DFT results

1. hydroxylated (101) surface of α-cristobalite SiO$_{2}$, 4.9 OH nm⁻², all single silanols, reaction O-HfI3* + H2S → O-HfI2(SH)* + HI (co-reactant's ligand exchange; following O-H* + HfI4 → O-HfI3* + HI; the grafted Hf is bonded to one O and one OH of the surface), surface cell area 1.63 nm²: RPBE//r²SCAN+rVV10 (remark: r2SCAN+rVV10 missed its lab check on barriers) E$_{a}$ (relative to the adsorbed state) 0.98 eV, saddle-point energy relative to the separated reactants 0.79 eV, E$_{b}$,rev referenced to the adsorbed products 0.21 eV, overall barrier height, largest energy difference between any state and a later, higher one, counting desorption 0.98 eV
2. C14 Laves phase LuOs$_{2}$, r²SCAN geometry: LAK + Boltzmann transport with a constant relaxation time (remark: the same calculation in r2SCAN missed its lab check on Hall coefficients for a constant mean free path; a component's sign depends on the scattering that is assumed; so anisotropic that a polycrystal's value can lie far from the mean) normal Hall coefficient at 295 K (low field along a, negative for n-type conduction) 0.834 ×10⁻¹⁰ m³/C, ordinary part of the weak-field Hall coefficient at 295 K for H//c (R$_{H}$ < 0 if electron-like) 0.592 ×10⁻¹⁰ m³/C, orientationally averaged weak-field ordinary Hall coefficient at 295 K 0.753 ×10⁻¹⁰ m³/C
3. HfO$_{2}$ in the polar orthorhombic Pca2_1 structure with La replacing 3.12% and Gd replacing 3.12% of the cations, charge-balanced by vacancies on 1.56% of the O sites, unstressed, disorder represented by a single Hf$_{30}$LaGdO$_{63}$ quasirandom cell: r²SCAN+rVV10 V/N$_{cation}$ 33.60 Å³, average anion off-centring along the polar direction, relative to the fluorite sites 0.282 Å
4. tBuNH2 adsorbed on fluorinated α-Al2O3(0001), with 15.3 bridging F per nm², intact molecule, surface coverage 0.73 nm^-2: r²SCAN+rVV10 surface preparation energy (distortion to the adsorption geometry) 0.06 eV, E$_{def}$(adsorbate) 0.00 eV, adsorbate-surface interaction energy E$_{int}$ at the adsorbed geometry -0.44 eV, change in nonlocal dispersion energy on adsorption -0.25 eV
5. gaseous WCp2⁻, anion of: bis(cyclopentadienyl)tungsten: ωB97M-V//ωB97X-D3(BJ) spin multiplicity of the ground state 2
6. P-substituted 4H-SiC (P63mc, 2.78% of Si atoms replaced, dopant density 1.3×10²¹ cm⁻³), periodic supercell, dopant charge state q = 0, k site next to 4 C, undoped r2SCAN cell parameters, site point group 3m, SOC not included: DFT (r2SCAN) (remark: not checked against measurements; another form is close in energy, and other methods may prefer it) doped-to-undoped band velocity ratio at the Fermi surface, corrected for supercell band folding 0.98, unfolded spectral weight at the Fermi level 94 %, P character of the band at the Fermi surface 5.4 %, wavefunction weight of the undoped band on the replaced atom at k$_{F}$ 1.9 %
7. free-standing monolayer h-BN with a four-atom hole (one N and its three neighbours) whose 6 rim atoms are O-substituted, plus one adsorbed Ti atom: r²SCAN+rVV10 (remark: not checked against measurements) barrier to cross the sheet from its landing position 0.14 eV
8. a-InGaZnO (In:Ga:Zn = 3:2:1), O atom (bonded to 3 In; 3.57 Å from the defect) at an O vacancy holding two H (charge +2; as one H on metal and a hydroxyl; the missing O was bonded to 2 In, 1 Ga and 1 Zn; nearest metals Ga at 1.9 Å, Zn at 2.4 Å, In at 2.7 Å, In at 3.0 Å and In at 3.7 Å): LAK on r²SCAN geometries (remark: such values missed their lab check; a learned potential made the glass) ¹⁷O quadrupole coupling C_Q (eQV_zz/h) 3.96 MHz
9. Ru (space group P6$_{3}$/mmc), substitutional Pt solute on the Ru site at a coherent (10$\bar{1}$2) twin boundary: PBEsol on r²SCAN geometries (remark: not checked against measurements) E$_{seg}$ at the tighter in-plane site of the fault, negative for binding 0.127 eV, minimum segregation energy among sites near the fault, negative if attractive -0.153 eV
10. NiSi(010)/O/NiSi(010) sandwich (MnP-type NiSi, 15.8 O atoms per nm²), bottom-to-top order, close-packed directions parallel: DFT (r2SCAN) (remark: an idealized interface; a lower structure may exist) net charge per unit area of the O from Bader analysis -26.7 e/nm²
11. Si$_{3}$N$_{4}$(0001) (beta phase) with surface concentrations of 6.0 × 10¹⁴ F/cm² and 6.0 × 10¹⁴ NH/cm², ligand transfer F* + Al(CH3)3 → CH3* + AlF(CH3)2, which hands CH3 to a top Si atom (originally bonded to 3 N and 1 F), surface unit cell of 1.50 nm²: HSE06-D3(BJ)//r²SCAN+rVV10 (remark: not checked against measurements) E$_{ads}$ before reaction (negative = bound) -0.76 eV, net reaction energy including product desorption, relative to the separated reactants -0.46 eV, reaction energy with products still adsorbed, relative to the separated reactants -1.02 eV, product desorption energy 0.56 eV
12. amorphous GaZnO_x (Ga/Zn = 1/1), Zn atom (bonded to 4 O at 1.91 to 2.08 Å), undefected host, quenched structure no. 1: r²SCAN with semicore states (remark: such values missed their lab check; a learned potential made the glass) ⁶⁷Zn quadrupolar coupling constant C_Q -26.1 MHz
13. GeH$_{2}$⁻ formation from gaseous GeH$_{2}$(GeH$_{3}$) by electron-induced dipolar dissociation with loss of GeH$_{3}$⁺: CCSD(T)//ωB97X-D3(BJ) (remark: not checked against measurements) 0 K thermochemical limit for the reaction 8.82 eV
14. the reaction Ru(EtCp)* → Ru* + (EtCp)* on Ru/Si-terminated CsCl-type RuSi(110): RPBE//rev-vdW-DF2 energy barrier for the surface reaction from the adsorbed initial state 2.59 eV
15. H-saturated Si(001)-(2×1) with in-plane strain ε$_{xx}$ = ε$_{yy}$ = +1.5%, neutral Sn atom on Si's site, 2.44 nm² surface cell: HSE06-D3(BJ)//r²SCAN+rVV10 (remark: its k-points omit Γ, so the gap may be too wide) calculated gap of the thin slab with its surface states (with Sn in the fourth atomic layer (between the dimer rows)) 1.69 eV, highest occupied level of the slab (with Sn in the fourth atomic layer (between the dimer rows), relative to vacuum) -5.22 eV, lowest unoccupied level of the slab (with Sn in the fourth atomic layer (between the dimer rows), relative to vacuum) -3.52 eV, calculated gap of the thin slab with its surface states (with Sn in the fourth atomic layer (under a dimer row)) 1.69 eV, highest occupied level of the slab (with Sn in the fourth atomic layer (under a dimer row), relative to vacuum) -5.22 eV, lowest unoccupied level of the slab (with Sn in the fourth atomic layer (under a dimer row), relative to vacuum) -3.53 eV
16. gaseous MnO3Cl, name: chlorotrioxomanganese: B2GP-PLYP-D3(BJ)//ωB97X-D3(BJ) (remark: not checked against measurements; spin-contaminated; an electronic state is unsure) negative-ion vertical detachment energy 4.08 eV
17. short-circuited W(110)/Hf$_{0.5}$Zr$_{0.5}$O$_{2}$(001)/W(110) capacitor with a polar Pca2_1 film, 8 cation planes thick, ordered alloy, bcc W strained to fit the film, abrupt single-domain model, polarization counted from cubic fluorite, with 1/2 H added for each outermost cation at its top interface, polarized away from the top interface, at the interface that the polarization points away from: r²SCAN+rVV10 (remark: not checked against measurements) areal density of Hf(film)–W(electrode) contacts 13.9 per nm², shortest distance from a film hafnium atom to an electrode tungsten atom 2.87 Å, average Hf(film)–W(electrode) bond length 3.50 Å, areal density of Zr(film)–W(electrode) contacts 12.6 per nm², shortest distance from a film zirconium atom to an electrode tungsten atom 3.04 Å, average Zr(film)–W(electrode) bond length 3.40 Å
18. HF$_{2}$⁻-induced Si–C bond scission in Si(OH)$_{3}$–CH$_{3}$ (low-k OSG cluster model) in aqueous solution, 3 additional explicit waters, etchant concentration 1 mol/L, associative mechanism, alternative to the lowest-energy path located: DLPNO-CCSD(T)/CBS//B3LYP-D4 plus ωB97M-V/SMD solvation (remark: this method missed its lab check) overall free-energy barrier ΔG‡ (25 °C, largest climb from the reactants or any earlier minimum) 164.0 kJ/mol
19. a-InGaZnO (In:Ga:Zn = 5:1:6), O atom (neighbours Zn at 1.93 Å (which has 4 O), Zn at 2.10 Å (4 O), In at 2.13 Å (5 O), In at 2.42 Å (4 O); 3.05 Å from the defect) at an O vacancy holding one H (charge -1; as H on metal; the missing O was bonded to 2 In and 2 Zn; nearest metals In at 1.6 Å, In at 1.9 Å, In at 2.5 Å, Zn at 2.5 Å and Zn at 2.8 Å): HSE06 ΔSCF on r²SCAN geometries (remark: not checked against measurements; a learned potential made the glass; it may ionize in a larger cell; metals trap two of the electrons, and in HSE06 such forms are almost never as stable as charge +1; includes a lasting rearrangement of the glass; without the cell's charged background, about 0.2 eV higher per unit of positive charge) O 1s binding energy relative to the average for oxygen in the defect-free film -0.53 eV
20. amorphous In-Ga-Zn oxide (In:Ga:Zn = 10:1:1), In atom (with a share of the trapped electrons; neighbours O at 2.06, 2.15, 2.30 and 2.40 Å; H at 1.75 Å; nearest metal Ga at 3.24 Å; 1.75 Å from the defect) at an O vacancy holding one H (charge -1; as H on metal; the missing O was bonded to 3 In; nearest metals Ga at 1.6 Å, In at 2.1 Å, In at 2.1 Å, In at 2.2 Å and In at 3.9 Å): LAK on r²SCAN geometries (remark: such values missed their lab check, which had only other elements; a learned potential made the glass; it may ionize in a larger cell; metals trap two of the electrons, and in HSE06 such forms are almost never as stable as charge +1) ¹¹⁵In C_Q -473 MHz, quadrupole asymmetry parameter η 0.31
21. the gas-phase dissociative ionization e⁻ + TiCl2(OEt) → TiCl2 + OEt⁺ (rearranged) + 2 e⁻: ωB97M-V//ωB97X-D3(BJ) (remark: not checked against measurements; unsure, as CCSD(T) disagrees) 0 K thermochemical limit for the reaction 10.69 eV
22. polar Pca2₁ phase of ZrO$_{2}$ with 18.8 cat.% Sc and compensating vacancies on 4.69% of O sites, unstressed, disorder represented by a single Zr$_{26}$Sc$_{6}$O$_{61}$ quasirandom cell: DFT (PBEsol) (remark: not checked against measurements; a more distorted form of the stress-free polar phase is lower) ε$_{∞}$ (mean) 5.34
23. monoclinic HfO2(001) between TaC(001) electrodes, O atom (bonded to 3 Hf at 2.04 to 2.14 Å; 4.7 Å into the monoclinic HfO2(001) from the electrode's outer plane) in a stack: PBEsol ΔSCF on r²SCAN geometries (remark: atoms' shifts narrowly missed their lab check; one small model of the interface; the oxide's binding energies are probably too high) oxygen 1s photoelectron binding energy E$_{b}$ below the Fermi level, calibrated to one experimental reference line 531.54 eV
24. layer of SiO$_{2}$ on top of Si$_{3}$N$_{4}$, Si atom (bonded to 3 N at 1.76 to 1.84 Å; 1.4 Å from the defect's centre; 1.3 Å into the amorphous Si3N4 from the interface) at an O vacancy (charge 0; 0.4 Å into the amorphous Si3N4 from the interface) in a stack: HSE06 ΔSCF (remark: atoms' shifts narrowly missed their lab check; one small model of the interface; the frozen core made Si's shifts 12% too large in test molecules) Si 2p chemical shift from the average binding energy in the bulk-like region of the amorphous Si$_{3}$N$_{4}$ in the absence of the defect 0.31 eV